rutile titanium dioxide (P42/mnm, tetragonal), Co dopant on a Ti site, charge 0, spin 1/2, about C1 symmetry, nucleus: O with 3 Ti at 1.92 to 2.01 Å, 4.05 Å from the atom with the most spin; PBEsol on HSE06 geometries (remark: a lower, rearranged state exists); ¹⁷O Fermi contact term -0.29 MHz; A_dip(¹⁷O) (A∥ = A_iso + 2A_dip) -0.83 MHz; atomic spin population (Voronoi partitioning) 0.005 electrons
diamond (carbon), substitutional Mg complexed with substitutional Ge, most stable configuration of each charge state; DD-r2SCAN; V_rel (q = 0) 17.3 Å³; biaxial strain coefficient of the formation energy, (001) plane, tensile strain positive, charge state q = 0 -904 meV/%; strain sensitivity of the defect formation energy under [110] uniaxial tensile stress, signed minimum over orientations (q = 0) -622 meV/%; strain derivative of the defect formation energy for uniaxial stress along [110] (tensile strain positive), charge state 0, maximum over defect orientations -272 meV/%
CoSi2(001)/Pca2_1-Hf0.5Zr0.5O2(001)/CoSi2(001) junction in short circuit with Si termination of both electrodes, 8 cation planes thick, ordered alloy, fluorite-type CoSi2 strained to fit the film, abrupt single-domain model, polarization counted from cubic fluorite, with 1/2 O added for each outermost cation at its top interface, polarized toward the top interface, planes counted from the interface that the polarization points away from; r2SCAN+rVV10 (remark: not checked against measurements; the electrode is strained by up to 5.1%); mean cation Bader charge q_Bader in cation plane 7 2.66 e; mean cation Bader charge q_Bader in cation plane 8 2.51 e
wurtzite-structure GaN containing 37.5 at.% zinc and 12.5 at.% molybdenum relative to total cations, zero pressure, one Ga24Zn18Mo6N48 SQS; r2SCAN+rVV10 (remark: not checked against measurements); lattice constant a 3.233 Å; c-axis length 5.231 Å
gas-phase dissociative electron attachment e⁻ + Zr(NMe2)3(OSiH3) → Zr(NMe2)3 + SiH3O⁻; ωB97M-V//ωB97X-D3(BJ) (remark: not checked against measurements); 0 K thermochemical threshold energy 2.71 eV
amorphous SiO2 with 4.1 × 10¹⁴ F atoms/cm², etch step (*O)2SiF2 + HF(g) + NH3(g) → (*O)SiF3 + *OH + NH3(g) (HF breaking the Si-O back bond, with NH3 as the proton's relay; once the site has reacted with 1 HF), site: Si, initial bonds: F 1.56 Å, F 1.57 Å, O 1.60 Å, O 1.60 Å, bond broken: 1.60 Å, cell area: 1.45 nm²; HSE06-D3(BJ)//r2SCAN+rVV10 with a CCSD(T) cluster correction (remark: r2SCAN+rVV10 missed its lab check on barriers; one patch of a glass that a learned potential made; one site of one small amorphous model; the surface is metastable, as it has a lower form); activation energy, Ea, relative to an intermediate 0.35 eV; E(TS) − E(separated reactants) -0.77 eV; activation barrier in the backward direction from an intermediate 0.52 eV; ΔE_overall (maximum of later-state minus earlier-state energy, incl. desorption) 0.70 eV
CHC adsorbed on Ni-terminated δ-Ni2Si(100) (axes b < a < c) precovered with 19.1 Si per nm², 1.05 nm² cell; rev-vdW-DF2 (remark: the surface itself rearranges; the layer rearranges into a lower form than its reference; an adsorbed state may be short-lived); nearest-neighbour C_ads–Si_surf distance 1.91 Å; intra-adsorbate C–C bond length 1.51 Å; intra-adsorbate C–H bond length 1.10 Å
HfO2 (hafnia) (P21/c, monoclinic), cleavage along the (101) plane, monoclinic baddeleyite phase, a < b < c, β = 100°, cleaved between atomic layers 1.10 Å apart, both surfaces O-terminated; r2SCAN (remark: on a k-mesh that may miss the band edges); calculated bandgap at a rigid opening displacement of 0.15 Å 4.60 eV; calculated bandgap at a rigid opening displacement of 0.3 Å 4.54 eV; calculated bandgap at a rigid opening displacement of 0.45 Å 4.50 eV; calculated bandgap at a rigid opening displacement of 0.51 Å 4.48 eV; calculated bandgap at a rigid opening displacement of 0.6 Å 4.46 eV; calculated bandgap at a rigid opening displacement of 0.8 Å 4.39 eV